{"formula": "ZnO (P63mc) at a doping level of 2.6×10²¹ cm⁻³ (6.25% substitution of Zn by Si)", "case": "periodic array of neutral dopants, at the undoped r2SCAN lattice, no spin-orbit coupling", "xc": "HSE06 on r2SCAN geometries", "remark": "this method missed its lab check", "electron optical effective mass [m_0]": 0.658, "unscreened Drude plasma energy [eV]": 3.33}